Computed values

Formula	System	Method	Remark	Result
AlN(10-10), with one OH on each top Al and one H on each top N, after adsorbing 4.3 HF per nm²	0.93 nm² cell	r²SCAN+rVV10	a rebuilt layer, which a real surface needn't reach; the starting surface has a lower form	highest occupied level of the slab's upper half (relative to vacuum) -5.22 eV; lowest unoccupied level of the slab's upper half (relative to vacuum) -0.91 eV
OH-terminated amorphous Al2O3 (7.2 OH nm⁻²)	intact adsorbed SiMe3F, coverage 0.90 per nm²	r²SCAN on r²SCAN+rVV10 geometries	one small patch, and a learned potential made the glass; the surface is metastable, as it has a lower form	shift of the vacuum level by the adsorbate (relative to the adsorbate-free surface) -0.72 eV
H-covered (0001) surface of GaN	reaction SiH2(g) + H* → SiH3* (insertion in a surface bond) at a surface Ga atom, H on three top atoms in four, 1.05 nm² cell	r²SCAN+rVV10	-	zero-point correction to the activation barrier (from the adsorbed state) -0.01 eV
M-phase (P21/c) ZrO2 (111) film with 5 layers of metal ions and vacuum on both sides	with 4 × (O replaced by 2 F) on each face per 49 Å² cell	r²SCAN+rVV10	not checked against measurements	mean cation Bader charge in cation layer 1 (counted from the surface, mean of both faces) 2.76 e; mean cation Bader charge in cation layer 2 (counted from the surface, mean of both faces) 2.67 e; mean cation Bader charge in cation layer 3 (counted from the surface, mean of both faces) 2.67 e